First-principles data

Task: estimate the TASK result for an O-vacancy–H complex near the interface of non-crystalline Al₂O₃ on SnO(001) (2.7 Å from interface 1 on the SnO side) (remark: one site in one model; shallow levels aren't counted; the passivant doesn't stay bonded at the defect; includes a wider rearrangement of the stack; its depth differs with its charge).
Answer: equilibrium defect charge state across the full band gap of SnO 3 e